First-principles data

According to DFT-r2SCAN, rhombohedral NbV2Mo2 in R-3m has a single-crystal elastic constant C11 of 317 GPa, a single-crystal elastic constant C12 of 166 GPa, a single-crystal elastic constant C13 of 182 GPa, a single-crystal elastic constant C33 of 267 GPa, a single-crystal elastic constant C44 of 101 GPa and a single-crystal elastic constant C14 of 26.7 GPa. According to r2SCAN+rVV10, tetragonal Ba2CaAu3Bi4 in P-4m2 has a single-crystal elastic constant C11 of 77.5 GPa, a single-crystal elastic constant C12 of 39.4 GPa, a single-crystal elastic constant C13 of 42.9 GPa, a single-crystal elastic constant C33 of 75.4 GPa, a single-crystal elastic constant C44 of 20.4 GPa and a single-crystal elastic constant C66 of 20.5 GPa. At the DFT-r2SCAN level, CoZr6N4 in Cmcm shows a single-crystal elastic constant C11 of 379 GPa, a single-crystal elastic constant C12 of 135 GPa, a single-crystal elastic constant C13 of 99.4 GPa, a single-crystal elastic constant C22 of 352 GPa, a single-crystal elastic constant C23 of 119 GPa and a single-crystal elastic constant C33 of 362 GPa. According to DFT-r2SCAN, tetragonal LuMn4Al8 in I4/mmm has a single-crystal elastic constant C11 of 243 GPa, a single-crystal elastic constant C12 of 29.9 GPa, a single-crystal elastic constant C13 of 33.5 GPa, a single-crystal elastic constant C33 of 204 GPa, a single-crystal elastic constant C44 of 77.7 GPa and a single-crystal elastic constant C66 of 76.4 GPa. At the r2SCAN+U level, monoclinic Y2NiPdO6 in P2_1/c shows a single-crystal elastic constant C46 of 3.6 GPa. At the r2SCAN+rVV10 level, triclinic C8H6CrO4 in P-1 shows a single-crystal elastic constant C11 of 20.1 GPa, a single-crystal elastic constant C12 of 7.2 GPa, a single-crystal elastic constant C13 of 6.7 GPa, a single-crystal elastic constant C22 of 17.4 GPa, a single-crystal elastic constant C23 of 6.3 GPa and a single-crystal elastic constant C33 of 22.4 GPa. According to DFT-r2SCAN, tetragonal Ca2Ni4PdAs3 in P-4m2 has a single-crystal elastic constant C11 of 168 GPa, a single-crystal elastic constant C12 of 62.9 GPa, a single-crystal elastic constant C13 of 108 GPa, a single-crystal elastic constant C33 of 168 GPa, a single-crystal elastic constant C44 of 40.0 GPa and a single-crystal elastic constant C66 of 28.0 GPa. According to DFT-r2SCAN, tetragonal LiSr2CoN2 in P4_2/mnm has a single-crystal elastic constant C11 of 108 GPa, a single-crystal elastic constant C12 of 62.1 GPa, a single-crystal elastic constant C13 of 40.5 GPa, a single-crystal elastic constant C33 of 126 GPa, a single-crystal elastic constant C44 of 30.1 GPa and a single-crystal elastic constant C66 of 51.1 GPa. At the DFT-r2SCAN level, orthorhombic Mn3Pd4Ag in Pmmm shows a single-crystal elastic constant C11 of 194 GPa, a single-crystal elastic constant C12 of 128 GPa, a single-crystal elastic constant C13 of 127 GPa, a single-crystal elastic constant C22 of 199 GPa, a single-crystal elastic constant C23 of 87.3 GPa and a single-crystal elastic constant C33 of 200 GPa. At the DFT-r2SCAN level, Mg6Ga2Al in C2/m shows a single-crystal elastic constant C46 of 1.2 GPa. At the DFT-r2SCAN level, monoclinic Ca3Rh2As4 in C2/m shows a single-crystal elastic constant C11 of 92.0 GPa, a single-crystal elastic constant C12 of 60.0 GPa, a single-crystal elastic constant C13 of 37.0 GPa, a single-crystal elastic constant C22 of 146 GPa, a single-crystal elastic constant C23 of 23.5 GPa and a single-crystal elastic constant C33 of 112 GPa. At the DFT-r2SCAN level, monoclinic La2MnAlS6 in P2_1/c shows a single-crystal elastic constant C11 of 94.2 GPa, a single-crystal elastic constant C12 of 48.9 GPa, a single-crystal elastic constant C13 of 58.8 GPa, a single-crystal elastic constant C22 of 92.7 GPa, a single-crystal elastic constant C23 of 53.0 GPa and a single-crystal elastic constant C33 of 143 GPa.